Relaxed structures from a DFT study of Al(CH3CH(CH2)CH3)2(dmap) adsorbed on Al/Cu-terminated η2-CuAl(001) (axes b < c < a)

They can include metastable forms and reference structures, such as a clean host or a free molecule. Learned potentials proposed many of the starting structures, and made any amorphous part.

A slab (Al73C13Cu66H30NO), relaxed in rev-vdW-DF2 with the first 96 atoms held:
184
Lattice="12.7364 0 0 -3.9308 11.6078 0 0 0 30" pbc="T T F"
Al 2.988 1.012 6
Al 9.356 1.012 6
Cu 0.957 2.48 6.026
Cu 7.325 2.48 6.026
Al 1.677 4.881 6
Al 8.045 4.881 6
Cu -0.354 6.35 6.026
Cu 6.015 6.35 6.026
Al 0.367 8.75 6
Al 6.735 8.75 6
Cu -1.664 10.219 6.026
Cu 4.704 10.219 6.026
Al 0.236 0.08 6.053
Al 6.604 0.08 6.053
Al -1.074 3.949 6.053
Al 5.294 3.949 6.053
Al -2.385 7.819 6.053
Al 3.984 7.819 6.053
Cu 3.058 3.192 7.314
Cu 9.426 3.192 7.314
Cu 1.748 7.061 7.314
Cu 8.116 7.061 7.314
Cu 0.438 10.931 7.314
Cu 6.806 10.931 7.314
Cu 5.284 1.789 7.399
Cu 11.652 1.789 7.399
Cu 3.973 5.659 7.399
Cu 10.341 5.659 7.399
Cu 2.663 9.528 7.399
Cu 9.031 9.528 7.399
Al 0.909 2.464 8.638
Al 7.277 2.464 8.638
Al -0.401 6.334 8.638
Al 5.967 6.334 8.638
Al -1.711 10.203 8.638
Al 4.657 10.203 8.638
Al 3.487 1.181 8.86
Al 9.855 1.181 8.86
Al 2.177 5.05 8.86
Al 8.545 5.05 8.86
Al 0.866 8.919 8.86
Al 7.235 8.919 8.86
Al 4.754 3.767 9.083
Al 11.123 3.767 9.083
Al 3.444 7.636 9.083
Al 9.812 7.636 9.083
Al 2.134 11.505 9.083
Al 8.502 11.505 9.083
Cu 1.69 0.572 10.321
Cu 8.059 0.572 10.321
Cu 0.38 4.442 10.321
Cu 6.748 4.442 10.321
Cu -0.93 8.311 10.321
Cu 5.438 8.311 10.321
Cu 2.605 3.039 10.406
Cu 8.974 3.039 10.406
Cu 1.295 6.908 10.406
Cu 7.663 6.908 10.406
Cu -0.015 10.777 10.406
Cu 6.353 10.777 10.406
Al 3.986 1.35 11.72
Al 10.354 1.35 11.72
Al 0.37 2.282 11.668
Al 6.738 2.282 11.668
Cu 4.707 3.75 11.694
Cu 11.075 3.75 11.694
Al 2.676 5.219 11.72
Al 9.044 5.219 11.72
Al -0.941 6.151 11.668
Al 5.427 6.151 11.668
Cu 3.397 7.62 11.694
Cu 9.765 7.62 11.694
Al 1.366 9.088 11.72
Al 7.734 9.088 11.72
Al -2.251 10.02 11.668
Al 4.117 10.02 11.668
Cu 2.086 11.489 11.694
Cu 8.455 11.489 11.694
Cu 1.75 0.593 12.982
Cu 8.119 0.593 12.982
Cu 0.44 4.462 12.982
Cu 6.808 4.462 12.982
Cu -0.87 8.331 12.982
Cu 5.498 8.331 12.982
Cu 2.666 3.059 13.067
Cu 9.034 3.059 13.067
Cu 1.355 6.928 13.067
Cu 7.723 6.928 13.067
Cu 0.045 10.798 13.067
Cu 6.413 10.798 13.067
Al 4.659 3.734 14.305
Al 11.028 3.734 14.305
Al 3.349 7.604 14.305
Al 9.717 7.604 14.305
Al 2.039 11.473 14.305
Al 8.407 11.473 14.305
Al 7.213 2.432 14.546
Al 5.896 6.318 14.543
Al -1.787 10.18 14.538
Al 0.885 2.446 14.589
Al -0.401 6.331 14.606
Al 4.597 10.179 14.561
Al 2.149 5.034 14.72
Al 3.438 1.134 14.77
Al 9.785 1.163 14.784
Al 8.455 5.024 14.814
Al 0.788 8.924 14.778
Al 7.17 8.893 14.76
Cu 10.479 5.719 16.017
Cu 5.429 1.847 16.091
Cu 11.811 1.833 16.092
Cu -0.098 4.269 16.145
Cu 4.126 5.704 16.083
Cu 2.798 9.559 16.087
Cu 9.18 9.57 16.073
Cu 1.195 0.438 16.214
Cu 7.565 0.399 16.181
Cu 6.295 4.288 16.189
Cu -1.412 8.111 16.202
Cu 4.94 8.138 16.18
Al 10.291 3.478 17.036
Al 3.915 3.493 17.126
Al 2.605 7.335 17.148
Al 1.34 11.224 17.146
Al 7.669 11.21 17.063
Cu 1.973 4.993 17.204
Al 9.049 7.394 17.216
Cu 3.3 1.129 17.283
Cu 9.664 1.111 17.301
Al 7.676 2.601 17.335
Al 6.396 6.475 17.314
Cu 0.672 8.805 17.297
Cu 7.044 8.852 17.262
Al -1.289 10.341 17.273
Cu 8.431 5.021 17.41
Al 5.036 10.325 17.352
Al 1.228 2.612 17.544
Al -0.164 6.37 17.556
O -0.919 5.72 19.203
H 9.426 8.512 19.251
H 0.998 5.042 19.437
H 12.026 0.989 19.506
H 11.546 3.255 19.451
Al 9.904 5.779 19.464
H 0.985 0.409 19.616
N 0.755 2.516 19.654
C 0.265 1.152 19.987
C 0.045 4.968 20.003
C 9.436 7.689 19.997
H 2.738 1.969 20.131
C -0.318 3.472 20.087
H -0.603 8.279 20.128
H 6.853 3.635 20.152
H 2.438 3.72 20.182
H -1.439 9.833 20.211
H 9.485 3.422 20.35
H 6.834 5.403 20.27
H 8.367 7.572 20.264
C 2.009 2.738 20.421
C -1.214 8.915 20.784
C 9.457 4.396 20.874
C 6.89 4.475 20.865
H 0.151 1.05 21.081
H -0.597 3.204 21.122
H 0.587 6.661 21.235
C -2.513 8.234 21.215
C 0.244 5.625 21.36
H 9.054 10.058 21.364
H 1.803 2.666 21.503
H 5.99 4.426 21.5
H 10.302 4.367 21.59
C 8.161 4.439 21.714
H -0.604 9.212 21.653
H 1.007 5.078 21.934
H -0.686 5.631 21.947
H -2.256 7.397 21.893
C 9.366 9.224 22.014
H 8.097 6.559 22.222
H 8.128 3.498 22.298
H 8.453 8.751 22.404
C 8.158 5.585 22.728
H -2.811 9.644 22.867
H 9.07 5.581 23.345
H 7.292 5.509 23.404

A slab (Al73C13Cu66H30NO), relaxed in rev-vdW-DF2 with the first 96 atoms held:
184
Lattice="12.7364 0 0 -3.9308 11.6078 0 0 0 30" pbc="T T F"
Al 2.988 1.012 6
Al 9.356 1.012 6
Cu 0.957 2.48 6.026
Cu 7.325 2.48 6.026
Al 1.677 4.881 6
Al 8.045 4.881 6
Cu -0.354 6.35 6.026
Cu 6.015 6.35 6.026
Al 0.367 8.75 6
Al 6.735 8.75 6
Cu -1.664 10.219 6.026
Cu 4.704 10.219 6.026
Al 0.236 0.08 6.053
Al 6.604 0.08 6.053
Al -1.074 3.949 6.053
Al 5.294 3.949 6.053
Al -2.385 7.819 6.053
Al 3.984 7.819 6.053
Cu 3.058 3.192 7.314
Cu 9.426 3.192 7.314
Cu 1.748 7.061 7.314
Cu 8.116 7.061 7.314
Cu 0.438 10.931 7.314
Cu 6.806 10.931 7.314
Cu 5.284 1.789 7.399
Cu 11.652 1.789 7.399
Cu 3.973 5.659 7.399
Cu 10.341 5.659 7.399
Cu 2.663 9.528 7.399
Cu 9.031 9.528 7.399
Al 0.909 2.464 8.638
Al 7.277 2.464 8.638
Al -0.401 6.334 8.638
Al 5.967 6.334 8.638
Al -1.711 10.203 8.638
Al 4.657 10.203 8.638
Al 3.487 1.181 8.86
Al 9.855 1.181 8.86
Al 2.177 5.05 8.86
Al 8.545 5.05 8.86
Al 0.866 8.919 8.86
Al 7.235 8.919 8.86
Al 4.754 3.767 9.083
Al 11.123 3.767 9.083
Al 3.444 7.636 9.083
Al 9.812 7.636 9.083
Al 2.134 11.505 9.083
Al 8.502 11.505 9.083
Cu 1.69 0.572 10.321
Cu 8.059 0.572 10.321
Cu 0.38 4.442 10.321
Cu 6.748 4.442 10.321
Cu -0.93 8.311 10.321
Cu 5.438 8.311 10.321
Cu 2.605 3.039 10.406
Cu 8.974 3.039 10.406
Cu 1.295 6.908 10.406
Cu 7.663 6.908 10.406
Cu -0.015 10.777 10.406
Cu 6.353 10.777 10.406
Al 3.986 1.35 11.72
Al 10.354 1.35 11.72
Al 0.37 2.282 11.668
Al 6.738 2.282 11.668
Cu 4.707 3.75 11.694
Cu 11.075 3.75 11.694
Al 2.676 5.219 11.72
Al 9.044 5.219 11.72
Al -0.941 6.151 11.668
Al 5.427 6.151 11.668
Cu 3.397 7.62 11.694
Cu 9.765 7.62 11.694
Al 1.366 9.088 11.72
Al 7.734 9.088 11.72
Al -2.251 10.02 11.668
Al 4.117 10.02 11.668
Cu 2.086 11.489 11.694
Cu 8.455 11.489 11.694
Cu 1.75 0.593 12.982
Cu 8.119 0.593 12.982
Cu 0.44 4.462 12.982
Cu 6.808 4.462 12.982
Cu -0.87 8.331 12.982
Cu 5.498 8.331 12.982
Cu 2.666 3.059 13.067
Cu 9.034 3.059 13.067
Cu 1.355 6.928 13.067
Cu 7.723 6.928 13.067
Cu 0.045 10.798 13.067
Cu 6.413 10.798 13.067
Al 4.659 3.734 14.305
Al 11.028 3.734 14.305
Al 3.349 7.604 14.305
Al 9.717 7.604 14.305
Al 2.039 11.473 14.305
Al 8.407 11.473 14.305
Al 0.836 2.44 14.526
Al -0.448 6.315 14.54
Al 5.873 6.308 14.526
Al -1.767 10.181 14.548
Al 7.241 2.438 14.59
Al 4.599 10.197 14.555
Al 9.811 1.143 14.744
Al 3.438 1.171 14.763
Al 2.132 5.029 14.767
Al 8.478 5.057 14.765
Al 0.8 8.899 14.78
Al 7.17 8.889 14.775
Cu 10.507 5.718 16.037
Cu 11.799 1.848 16.078
Cu 5.424 1.89 16.134
Cu 4.152 5.655 16.136
Cu 2.817 9.573 16.069
Cu 9.18 9.579 16.073
Cu 1.214 0.408 16.155
Cu 7.554 0.438 16.222
Cu -0.094 4.281 16.173
Cu 6.295 4.265 16.16
Cu -1.397 8.149 16.178
Cu 4.967 8.145 16.169
Al 10.303 3.5 17.125
Al 2.688 7.365 17.145
Al 1.341 11.234 17.099
Al 7.725 11.254 17.142
Cu 9.668 1.131 17.232
Al 1.406 2.625 17.224
Al 6.44 6.476 17.249
Al 9.065 7.376 17.159
Cu 3.321 1.117 17.257
Cu 2.035 4.989 17.27
Cu 8.42 4.999 17.269
Al 0.032 6.465 17.315
Cu 0.709 8.855 17.301
Cu 7.073 8.871 17.29
Al -1.306 10.341 17.335
Al 5.073 10.351 17.317
Al 7.586 2.599 17.539
Al 4.113 3.526 17.533
H 4.949 1.509 19.447
O 7.407 2.981 19.379
H 11.372 3.472 19.537
H 9.072 7.321 19.471
Al 8.87 4.22 19.619
N 4.408 3.527 19.708
H 6.001 4.922 19.698
H 4.366 5.625 19.845
H 6.99 0.322 19.914
H 2.427 4.271 19.91
H 10.368 2.1 19.951
H 2.576 2.496 20.034
H -1.574 6.084 20.097
C 5.152 2.307 20.184
C 10.511 3.176 20.179
C 5.017 4.798 20.162
C 3.046 3.451 20.304
H -1.443 7.826 20.431
C 6.655 2.395 20.459
C 9.252 7.062 20.546
C -1.975 6.904 20.718
C 7.168 0.992 20.77
C 8.467 5.77 20.841
H 7.391 6.018 20.829
H 8.248 1.019 20.963
H 4.701 1.986 21.139
H 9.275 9.182 21.089
H 0.362 3.287 21.181
H 7.662 8.427 21.154
H 6.822 3.049 21.335
H 5.115 4.818 21.262
C 8.733 8.258 21.349
H 3.12 3.531 21.403
H -0.32 1.69 21.57
C 10.973 3.322 21.646
H 6.664 0.573 21.655
C -0.35 2.76 21.835
H -1.725 6.682 21.769
H 11.009 4.396 21.901
H 8.691 5.463 21.884
H 9.958 1.562 22.428
H 8.859 8.079 22.43
H 8.979 3.05 22.514
C 10 2.648 22.615
H -0.002 2.865 22.877
H 10.312 2.794 23.661

A slab (Al73C13Cu66H30NO), relaxed in rev-vdW-DF2 with the first 96 atoms held:
184
Lattice="12.7364 0 0 -3.9308 11.6078 0 0 0 30" pbc="T T F"
Al 2.988 1.012 6
Al 9.356 1.012 6
Cu 0.957 2.48 6.026
Cu 7.325 2.48 6.026
Al 1.677 4.881 6
Al 8.045 4.881 6
Cu -0.354 6.35 6.026
Cu 6.015 6.35 6.026
Al 0.367 8.75 6
Al 6.735 8.75 6
Cu -1.664 10.219 6.026
Cu 4.704 10.219 6.026
Al 0.236 0.08 6.053
Al 6.604 0.08 6.053
Al -1.074 3.949 6.053
Al 5.294 3.949 6.053
Al -2.385 7.819 6.053
Al 3.984 7.819 6.053
Cu 3.058 3.192 7.314
Cu 9.426 3.192 7.314
Cu 1.748 7.061 7.314
Cu 8.116 7.061 7.314
Cu 0.438 10.931 7.314
Cu 6.806 10.931 7.314
Cu 5.284 1.789 7.399
Cu 11.652 1.789 7.399
Cu 3.973 5.659 7.399
Cu 10.341 5.659 7.399
Cu 2.663 9.528 7.399
Cu 9.031 9.528 7.399
Al 0.909 2.464 8.638
Al 7.277 2.464 8.638
Al -0.401 6.334 8.638
Al 5.967 6.334 8.638
Al -1.711 10.203 8.638
Al 4.657 10.203 8.638
Al 3.487 1.181 8.86
Al 9.855 1.181 8.86
Al 2.177 5.05 8.86
Al 8.545 5.05 8.86
Al 0.866 8.919 8.86
Al 7.235 8.919 8.86
Al 4.754 3.767 9.083
Al 11.123 3.767 9.083
Al 3.444 7.636 9.083
Al 9.812 7.636 9.083
Al 2.134 11.505 9.083
Al 8.502 11.505 9.083
Cu 1.69 0.572 10.321
Cu 8.059 0.572 10.321
Cu 0.38 4.442 10.321
Cu 6.748 4.442 10.321
Cu -0.93 8.311 10.321
Cu 5.438 8.311 10.321
Cu 2.605 3.039 10.406
Cu 8.974 3.039 10.406
Cu 1.295 6.908 10.406
Cu 7.663 6.908 10.406
Cu -0.015 10.777 10.406
Cu 6.353 10.777 10.406
Al 3.986 1.35 11.72
Al 10.354 1.35 11.72
Al 0.37 2.282 11.668
Al 6.738 2.282 11.668
Cu 4.707 3.75 11.694
Cu 11.075 3.75 11.694
Al 2.676 5.219 11.72
Al 9.044 5.219 11.72
Al -0.941 6.151 11.668
Al 5.427 6.151 11.668
Cu 3.397 7.62 11.694
Cu 9.765 7.62 11.694
Al 1.366 9.088 11.72
Al 7.734 9.088 11.72
Al -2.251 10.02 11.668
Al 4.117 10.02 11.668
Cu 2.086 11.489 11.694
Cu 8.455 11.489 11.694
Cu 1.75 0.593 12.982
Cu 8.119 0.593 12.982
Cu 0.44 4.462 12.982
Cu 6.808 4.462 12.982
Cu -0.87 8.331 12.982
Cu 5.498 8.331 12.982
Cu 2.666 3.059 13.067
Cu 9.034 3.059 13.067
Cu 1.355 6.928 13.067
Cu 7.723 6.928 13.067
Cu 0.045 10.798 13.067
Cu 6.413 10.798 13.067
Al 4.659 3.734 14.305
Al 11.028 3.734 14.305
Al 3.349 7.604 14.305
Al 9.717 7.604 14.305
Al 2.039 11.473 14.305
Al 8.407 11.473 14.305
Al 7.223 2.442 14.549
Al -0.468 6.28 14.534
Al 0.891 2.469 14.611
Al 5.899 6.312 14.553
Al -1.75 10.199 14.566
Al 4.591 10.177 14.55
Al 3.463 1.177 14.693
Al 9.788 1.157 14.784
Al 8.482 5.032 14.778
Al 2.099 5.053 14.776
Al 0.798 8.869 14.817
Al 7.161 8.896 14.778
Cu 5.446 1.839 16.063
Cu 11.803 1.839 16.093
Cu 4.109 5.711 16.089
Cu 10.5 5.712 16.091
Cu -1.395 8.168 16.125
Cu 2.793 9.572 16.074
Cu 9.185 9.57 16.058
Cu 1.21 0.42 16.154
Cu 7.572 0.398 16.178
Cu 6.262 4.279 16.174
Cu 4.946 8.145 16.19
Cu -0.1 4.227 16.273
Cu 3.326 1.12 17.149
Al 3.923 3.475 17.102
Al 10.317 3.492 17.127
Al 9.031 7.371 17.135
Al 1.316 11.226 17.146
Al 7.684 11.22 17.064
Al 2.65 7.382 17.181
Cu 9.669 1.114 17.301
Al 7.671 2.595 17.335
Cu 1.993 4.971 17.286
Cu 8.366 4.991 17.291
Al 0.02 6.486 17.296
Al 6.367 6.467 17.335
Cu 7.062 8.851 17.297
Al 5.051 10.331 17.336
Cu 0.661 8.88 17.41
Al -1.377 10.356 17.432
Al 1.272 2.5 17.579
H -3.543 11.3 19.091
O -1.816 10.22 19.235
H -1.273 6.637 19.437
H 2.805 10.116 19.535
H 2.822 0.937 19.661
H 11.853 1.305 19.712
N 1.091 2.124 19.735
Al -0.358 9.08 19.764
H -0.786 3.068 19.899
C -2.751 11.136 19.853
H 2.826 3.297 20.102
H 1.296 4.216 20.055
C 1.842 0.89 20.166
C -0.32 2.116 20.192
C -0.892 7.218 20.308
H 9.149 7.572 20.293
C 1.766 3.28 20.389
H 9.378 5.822 20.415
H 6.677 0.03 20.461
H 0.1 6.775 20.536
C 2.956 10.558 20.536
H 2.276 7.894 20.676
H 8.83 9.571 20.795
H 4.02 10.438 20.798
C 9.453 6.766 20.981
C -3.375 10.489 21.075
H 0.396 11.189 21.061
C 0.558 10.107 21.225
H 2.017 0.971 21.256
H -0.37 2.016 21.29
H 1.681 3.189 21.486
C -1.854 6.964 21.49
H 8.64 11.173 21.546
C 2.044 9.875 21.557
H -1.42 4.844 21.693
C 2.388 8.386 21.66
H 8.721 6.727 21.803
H -2.602 10.244 21.82
H 3.429 8.236 21.987
H -0.046 9.852 22.124
H -1.846 7.842 22.167
C -1.425 5.75 22.323
H 1.728 7.867 22.372
H 2.261 10.331 22.544
H -0.41 5.885 22.729
H 10.626 5.57 23.167

A slab (Al73C13Cu66H30NO), relaxed in rev-vdW-DF2 with the first 96 atoms held:
184
Lattice="12.7364 0 0 -3.9308 11.6078 0 0 0 30" pbc="T T F"
Al 2.988 1.012 6
Al 9.356 1.012 6
Cu 0.957 2.48 6.026
Cu 7.325 2.48 6.026
Al 1.677 4.881 6
Al 8.045 4.881 6
Cu -0.354 6.35 6.026
Cu 6.015 6.35 6.026
Al 0.367 8.75 6
Al 6.735 8.75 6
Cu -1.664 10.219 6.026
Cu 4.704 10.219 6.026
Al 0.236 0.08 6.053
Al 6.604 0.08 6.053
Al -1.074 3.949 6.053
Al 5.294 3.949 6.053
Al -2.385 7.819 6.053
Al 3.984 7.819 6.053
Cu 3.058 3.192 7.314
Cu 9.426 3.192 7.314
Cu 1.748 7.061 7.314
Cu 8.116 7.061 7.314
Cu 0.438 10.931 7.314
Cu 6.806 10.931 7.314
Cu 5.284 1.789 7.399
Cu 11.652 1.789 7.399
Cu 3.973 5.659 7.399
Cu 10.341 5.659 7.399
Cu 2.663 9.528 7.399
Cu 9.031 9.528 7.399
Al 0.909 2.464 8.638
Al 7.277 2.464 8.638
Al -0.401 6.334 8.638
Al 5.967 6.334 8.638
Al -1.711 10.203 8.638
Al 4.657 10.203 8.638
Al 3.487 1.181 8.86
Al 9.855 1.181 8.86
Al 2.177 5.05 8.86
Al 8.545 5.05 8.86
Al 0.866 8.919 8.86
Al 7.235 8.919 8.86
Al 4.754 3.767 9.083
Al 11.123 3.767 9.083
Al 3.444 7.636 9.083
Al 9.812 7.636 9.083
Al 2.134 11.505 9.083
Al 8.502 11.505 9.083
Cu 1.69 0.572 10.321
Cu 8.059 0.572 10.321
Cu 0.38 4.442 10.321
Cu 6.748 4.442 10.321
Cu -0.93 8.311 10.321
Cu 5.438 8.311 10.321
Cu 2.605 3.039 10.406
Cu 8.974 3.039 10.406
Cu 1.295 6.908 10.406
Cu 7.663 6.908 10.406
Cu -0.015 10.777 10.406
Cu 6.353 10.777 10.406
Al 3.986 1.35 11.72
Al 10.354 1.35 11.72
Al 0.37 2.282 11.668
Al 6.738 2.282 11.668
Cu 4.707 3.75 11.694
Cu 11.075 3.75 11.694
Al 2.676 5.219 11.72
Al 9.044 5.219 11.72
Al -0.941 6.151 11.668
Al 5.427 6.151 11.668
Cu 3.397 7.62 11.694
Cu 9.765 7.62 11.694
Al 1.366 9.088 11.72
Al 7.734 9.088 11.72
Al -2.251 10.02 11.668
Al 4.117 10.02 11.668
Cu 2.086 11.489 11.694
Cu 8.455 11.489 11.694
Cu 1.75 0.593 12.982
Cu 8.119 0.593 12.982
Cu 0.44 4.462 12.982
Cu 6.808 4.462 12.982
Cu -0.87 8.331 12.982
Cu 5.498 8.331 12.982
Cu 2.666 3.059 13.067
Cu 9.034 3.059 13.067
Cu 1.355 6.928 13.067
Cu 7.723 6.928 13.067
Cu 0.045 10.798 13.067
Cu 6.413 10.798 13.067
Al 4.659 3.734 14.305
Al 11.028 3.734 14.305
Al 3.349 7.604 14.305
Al 9.717 7.604 14.305
Al 2.039 11.473 14.305
Al 8.407 11.473 14.305
Al 7.202 2.44 14.524
Al -0.498 6.308 14.524
Al 5.923 6.314 14.545
Al 4.6 10.182 14.544
Al 0.873 2.437 14.587
Al -1.767 10.195 14.556
Al 3.444 1.144 14.741
Al 9.807 1.171 14.76
Al 8.501 5.028 14.765
Al 2.103 5.057 14.783
Al 0.804 8.89 14.77
Al 7.168 8.899 14.78
Cu 4.137 5.711 16.038
Cu 5.43 1.853 16.079
Cu 11.794 1.888 16.13
Cu 10.522 5.655 16.137
Cu 2.814 9.581 16.072
Cu 9.185 9.57 16.068
Cu 1.188 0.435 16.215
Cu 7.582 0.408 16.152
Cu -0.07 4.264 16.158
Cu 6.273 4.281 16.173
Cu -1.401 8.145 16.172
Cu 4.974 8.147 16.173
Al 3.933 3.506 17.148
Al 2.695 7.373 17.141
Al 9.053 7.362 17.143
Al 7.71 11.232 17.096
Al 1.357 11.257 17.137
Cu 3.299 1.133 17.226
Al 7.777 2.625 17.218
Al 0.069 6.474 17.25
Cu 9.69 1.116 17.252
Cu 2.046 5.008 17.306
Cu 8.403 4.989 17.267
Al 6.392 6.461 17.328
Cu 0.707 8.873 17.282
Cu 7.076 8.852 17.301
Al 5.065 10.341 17.329
Al -1.295 10.352 17.318
Al 1.22 2.594 17.537
Al 10.486 3.525 17.529
H 11.274 1.489 19.44
O 1.024 2.928 19.375
H 4.961 3.547 19.421
N 10.777 3.517 19.699
Al 2.427 4.228 19.659
H -0.348 4.902 19.73
H 3.49 7.189 19.681
H 10.754 5.615 19.832
H 0.605 0.272 19.884
H 4.009 2.157 19.906
H 8.806 4.285 19.891
H 0.981 7.055 19.923
H 8.931 2.508 20.01
C 4.139 3.24 20.11
C 11.498 2.282 20.175
C -1.345 4.783 20.165
H 2.774 8.743 20.196
C 9.411 3.457 20.286
C 0.264 2.341 20.448
C 2.94 7.696 20.497
C 0.766 0.932 20.751
C 1.629 6.979 20.822
H 1.842 0.955 20.968
H 6.773 3.392 20.953
H 11.041 1.972 21.132
C 1.891 5.497 21.132
H 0.44 2.984 21.329
H -1.277 4.802 21.267
H 6.139 1.794 21.412
H 9.479 3.532 21.386
H 3.611 7.692 21.374
C 4.683 3.41 21.544
H 0.242 0.505 21.62
C 6.112 2.869 21.66
H 1.014 5.074 21.658
H 0.711 8.756 21.711
H 4.719 4.49 21.785
H 2.71 5.447 21.876
C 0.901 7.699 21.961
H -0.069 7.223 22.175
H 3.737 1.64 22.376
H 2.741 3.112 22.518
C 3.772 2.727 22.566
H 6.52 2.997 22.676
H 1.499 7.669 22.887
H 4.136 2.874 23.594

A slab (Al73C13Cu66H30NO), relaxed in rev-vdW-DF2 with the first 96 atoms held:
184
Lattice="12.7364 0 0 -3.9308 11.6078 0 0 0 30" pbc="T T F"
Al 2.988 1.012 6
Al 9.356 1.012 6
Cu 0.957 2.48 6.026
Cu 7.325 2.48 6.026
Al 1.677 4.881 6
Al 8.045 4.881 6
Cu -0.354 6.35 6.026
Cu 6.015 6.35 6.026
Al 0.367 8.75 6
Al 6.735 8.75 6
Cu -1.664 10.219 6.026
Cu 4.704 10.219 6.026
Al 0.236 0.08 6.053
Al 6.604 0.08 6.053
Al -1.074 3.949 6.053
Al 5.294 3.949 6.053
Al -2.385 7.819 6.053
Al 3.984 7.819 6.053
Cu 3.058 3.192 7.314
Cu 9.426 3.192 7.314
Cu 1.748 7.061 7.314
Cu 8.116 7.061 7.314
Cu 0.438 10.931 7.314
Cu 6.806 10.931 7.314
Cu 5.284 1.789 7.399
Cu 11.652 1.789 7.399
Cu 3.973 5.659 7.399
Cu 10.341 5.659 7.399
Cu 2.663 9.528 7.399
Cu 9.031 9.528 7.399
Al 0.909 2.464 8.638
Al 7.277 2.464 8.638
Al -0.401 6.334 8.638
Al 5.967 6.334 8.638
Al -1.711 10.203 8.638
Al 4.657 10.203 8.638
Al 3.487 1.181 8.86
Al 9.855 1.181 8.86
Al 2.177 5.05 8.86
Al 8.545 5.05 8.86
Al 0.866 8.919 8.86
Al 7.235 8.919 8.86
Al 4.754 3.767 9.083
Al 11.123 3.767 9.083
Al 3.444 7.636 9.083
Al 9.812 7.636 9.083
Al 2.134 11.505 9.083
Al 8.502 11.505 9.083
Cu 1.69 0.572 10.321
Cu 8.059 0.572 10.321
Cu 0.38 4.442 10.321
Cu 6.748 4.442 10.321
Cu -0.93 8.311 10.321
Cu 5.438 8.311 10.321
Cu 2.605 3.039 10.406
Cu 8.974 3.039 10.406
Cu 1.295 6.908 10.406
Cu 7.663 6.908 10.406
Cu -0.015 10.777 10.406
Cu 6.353 10.777 10.406
Al 3.986 1.35 11.72
Al 10.354 1.35 11.72
Al 0.37 2.282 11.668
Al 6.738 2.282 11.668
Cu 4.707 3.75 11.694
Cu 11.075 3.75 11.694
Al 2.676 5.219 11.72
Al 9.044 5.219 11.72
Al -0.941 6.151 11.668
Al 5.427 6.151 11.668
Cu 3.397 7.62 11.694
Cu 9.765 7.62 11.694
Al 1.366 9.088 11.72
Al 7.734 9.088 11.72
Al -2.251 10.02 11.668
Al 4.117 10.02 11.668
Cu 2.086 11.489 11.694
Cu 8.455 11.489 11.694
Cu 1.75 0.593 12.982
Cu 8.119 0.593 12.982
Cu 0.44 4.462 12.982
Cu 6.808 4.462 12.982
Cu -0.87 8.331 12.982
Cu 5.498 8.331 12.982
Cu 2.666 3.059 13.067
Cu 9.034 3.059 13.067
Cu 1.355 6.928 13.067
Cu 7.723 6.928 13.067
Cu 0.045 10.798 13.067
Cu 6.413 10.798 13.067
Al 4.659 3.734 14.305
Al 11.028 3.734 14.305
Al 3.349 7.604 14.305
Al 9.717 7.604 14.305
Al 2.039 11.473 14.305
Al 8.407 11.473 14.305
Al -0.459 6.322 14.534
Al 5.914 6.312 14.548
Al -1.798 10.182 14.537
Al 4.59 10.178 14.532
Al 0.878 2.428 14.593
Al 7.22 2.442 14.551
Al 2.131 5.048 14.736
Al 3.435 1.127 14.774
Al 9.806 1.164 14.779
Al 8.481 5.025 14.777
Al 0.8 8.919 14.769
Al 7.18 8.908 14.758
Cu 5.434 1.848 16.082
Cu 11.829 1.795 16.138
Cu -0.076 4.269 16.095
Cu 4.125 5.708 16.053
Cu 10.508 5.705 16.067
Cu 2.82 9.578 16.074
Cu 9.166 9.62 16.102
Cu 1.198 0.431 16.25
Cu 7.6 0.411 16.165
Cu 6.267 4.276 16.186
Cu -1.396 8.139 16.181
Cu 4.968 8.148 16.157
Al 10.343 3.493 17.098
Al 9.024 7.365 17.084
Al 3.947 3.509 17.163
Cu 2.014 5.009 17.226
Al 2.699 7.374 17.177
Al -1.238 10.357 17.244
Al 1.387 11.254 17.161
Cu 3.325 1.145 17.28
Cu 9.716 1.12 17.295
Al 7.699 2.593 17.332
Cu 8.38 4.988 17.292
Al 0.044 6.458 17.332
Al 6.369 6.469 17.336
Cu 0.726 8.853 17.286
Cu 7.074 8.854 17.253
Al 5.157 10.366 17.251
Al 1.266 2.618 17.519
Al 7.858 11.254 17.54
H -1.204 6.373 19.121
O 0.714 2.92 19.298
H 1.324 0.593 19.525
Al 1.071 4.783 19.486
H -2.806 9.826 19.493
H 11.601 2.06 19.57
H 4.103 4.388 19.57
H 8.329 9.059 19.682
N 8.301 11.18 19.688
H -1.456 4.845 19.844
C -0.731 5.686 19.866
C 8.964 9.892 20.016
C -0.158 2.079 20.091
H 10.386 0.517 20.212
C 0.418 0.654 20.151
H 6.419 10.349 20.164
H -0.62 8.436 20.343
H 2.987 2.375 20.518
C 7.026 11.219 20.452
C 3.846 4.381 20.656
C 2.509 5.119 20.832
H 2.693 6.21 20.772
H 9.887 7.171 20.849
H 0.923 7.713 20.826
H 4.712 2.393 20.944
H 5.108 6.125 21.017
C 3.754 2.917 21.091
C -0.136 7.809 21.112
H 9.134 9.826 21.105
H 0.717 0.417 21.19
H 5.959 4.571 21.203
C -0.829 6.448 21.206
C 5 5.088 21.373
C -0.32 2.652 21.493
H -0.756 3.659 21.479
H 7.237 11.176 21.536
C 10.443 6.619 21.627
H 9.943 5.646 21.753
H 2.132 4.944 21.86
H 0.653 2.692 22.005
H -0.315 5.863 21.994
H 11.746 2.007 22.081
H -0.182 8.348 22.071
H 3.494 2.852 22.163
H 4.817 5.123 22.46
H -2.383 7.176 22.574
